Ni2InBi intermetallic [P-6m2] was studied in r²SCAN+SOC, where its DOS near E_F (about ±0.4 eV) equals 0.597 states/eV per atom.